Formula	Symmetry	Case	Functional	Remark	Result
Ti vacancy on Al-terminated L10 TiAl(100)	-	bulk-terminated, minimum-surface-energy termination	RPBE	the same calculation in r2SCAN missed its lab check on pure metals' adatoms; its lowest form is Al vacancy plus Al on Ti's site; uses lower magnetic states in which it wasn't relaxed	migration energy barrier in the [010] direction 1.54 eV; effective diffusion barrier along [010], formation energy plus migration barrier, stoichiometric crystal at 300 °C 2.67 eV; migration energy barrier transverse to [010] 1.64 eV; effective diffusion barrier across [010], formation energy plus migration barrier, stoichiometric crystal at 300 °C 2.76 eV
monoclinic HfO2	P21/c	Mn migration by the interstitial mechanism, path: the lowest for long-range travel within one plane, charge +3	r2SCAN meta-GGA	not checked against measurements	migration barrier 3.00 eV